DFT results

[hybrid DFT (HSE06)] Ag2 Li1 Nb1 S4 (P-42m): cell volume per atom = 28.3 Å³ per atom
[mBEEF] Ge2 Ti2 Y1 (I4/mmm): cell volume per atom = 19.0 Å³ per atom
[hybrid DFT (HSE06)] Al2 In4 P1 Sb5 (P3m1), lattice parameters set to In4Al2PAs5 values: computed smallest valence-to-conduction band gap at the same k-point = 0.295 eV
[DFT (r2SCAN)] Ag2 S2 Se1 Si1 Te1 Zn1 (P1): electron effective mass = 0.17 m_e
[hybrid DFT (HSE06)] Ba1 Pt1 Zn1 (P63/mmc), uniaxially strained by +1% along [11-20]: lowest zone-center optical phonon frequency (negative if imaginary) = 47.73 cm-1
[rev-vdW-DF2] Br6 Ca1 Th1 (C2/m) (remark: doubtful): electron effective mass = 2.12 m_e
[DFT (r2SCAN)] Cr1 F6 Y1 (R-3), lattice parameters set to BiCrF6 values: computed electronic band gap = 3.52 eV
[vdW-DF3-opt2] Ca1 Cu2 Pb2 Sc1 (P-3m1), +1% biaxial strain parallel to (0001): near-Fermi-level density of states (DOS, window half-width ≈ 0.2 eV) = 0.502 states/eV per atom, mean in-plane stress (negative in compression) = 0.493 GPa
[DFT (r2SCAN)] Al2 B2 Ga1 N5 (Cm) (remark: doubtful): electron effective mass = 0.43 m_e
[DFT (r2SCAN)] Pt1 Ta1 (P4/nmm): near-Fermi-level density of states (DOS, window half-width ≈ 0.2 eV) = 0.426 states/eV per atom, ⟨vF⟩ = 5.999 10⁵ m/s, Voigt–Reuss–Hill shear modulus = 91.45 GPa, E_Hill = 244.4 GPa, elastic stiffness constant C11 = 315.3 GPa, elastic stiffness constant C12 = 250.8 GPa
[DFT (LDA)] Cd3GeI8 (R-3m): cell volume per atom = 34.3 Å³ per atom
[B1WC] Al1 Cu1 Hg2 Se4 (I-4): computed smallest valence-to-conduction band gap at the same k-point = 0.715 eV
[rigid-ion Morse (force field)] Ba3Ti2O7 (I4/mmm): incompressibility = 121 GPa
[PET-MAD-S 1.6 (machine-learned potential)] AuInAt4 (I-4): incompressibility = 10 GPa
[MACE-MPA-0 (machine-learned potential)] Cd3 Mg3 Se2 Te4 (P3m1), -1% biaxial strain parallel to (0001): energy relative to the unstrained structure = 1.347 meV per atom, mean in-plane stress (negative in compression) = -0.659 GPa
[DFT-PBEsol] Ag3 Li3 O8 Sb2 (R3): E_f = -1.09 eV atom⁻¹
[GW (G0W0@HSE06)] ZrGeO4 (zirconium germanate) (I41md), lattice parameters set to ZrPbO4 values: computed smallest valence-to-conduction band gap at the same k-point = 2.960 eV
[DFT (r2SCAN)] Be2Cd2STe3 (P-4m2): ρ_calc = 5.248 g/cm3, average nearest-neighbor distance ⟨dNN⟩ = 2.523 Å, lattice constant a = 4.124 Å, lattice constant c = 12.23 Å, average Cd-site bond length (4 nearest neighbors) = 2.781 Å
[PET-OMat-S (machine-learned potential)] CaZr2Ru2 (I4/mmm): lowest zone-center optical phonon frequency (negative if imaginary) = 95.47 cm-1
[LDA (VWN)] Ba2 Hf1 Se4 (I4/mmm): computed smallest valence-to-conduction band gap at the same k-point = 0.577 eV
[PET-MAD-S 1.6 (machine-learned potential)] Al1 As1 In2 P2 (P3m1), -4.5% biaxial strain parallel to (0001): cell volume per atom = 23.2 Å³ per atom
[DFT (r2SCAN)] Ge4 O9 Sr1 (C2): electron effective mass = 0.35 m_e
[rVV10] ordered InSBr0.5I0.5 (Pmm2) (remark: doubtful): hole effective mass (harmonic mean over directions) = 0.593 m_e
[DFT (r2SCAN)] Ag1 Au3 Li4 Se4 (C2/m) (remark: doubtful: it relaxed to a cell whose proportions differ from the given one's by over 8%): computed smallest valence-to-conduction band gap at the same k-point = 1.958 eV
[PET-MAD-S 1.6 (machine-learned potential)] ordered Sr0.5Ca0.5Mg2PAs (Cm): vt (polycrystal) = 3.638 km s⁻¹, Debye temperature from elastic constants = 417.9 K
[PET-MAD-S 1.6 (machine-learned potential)] Ca1 Ga1 Ge1 Pd1 (R3m): cell volume per atom = 20.7 Å³ per atom
[DFT-PBEsol] Pt3 Ti5 (Cmmm): incompressibility = 185 GPa
[DFT (LDA)] Ti3PbB (Pm-3m): E_f = -0.44 eV atom⁻¹
[DFT (r2SCAN)] C1 N1 Ta2 (P3m1), -1% biaxial strain parallel to (0001): near-Fermi-level density of states (DOS, window half-width ≈ 0.2 eV) = 0.542 states/eV per atom, ⟨vF⟩ = 3.678 10⁵ m/s, energy relative to the unstrained structure = 2.678 meV per atom, mean in-plane stress (negative in compression) = -3.117 GPa
[SevenNet-l3i5 (machine-learned potential)] Cu1 P1 Ru1 (F-43m): Voigt–Reuss–Hill shear modulus = 22.33 GPa, E_Hill = 63.99 GPa, elastic stiffness constant C11 = 233.7 GPa, elastic stiffness constant C12 = 121.8 GPa, elastic stiffness constant C44 = 10.72 GPa, Voigt-Reuss-Hill Poisson ratio ν_VRH = 0.433
[DFT (r2SCAN)] Cs2KRhF6 (Fm-3m): computed electronic band gap = 2.75 eV
[DFT (r2SCAN)] Ac1 Na2 S1 Te3 Y1 (Pm): static relative permittivity = 13.7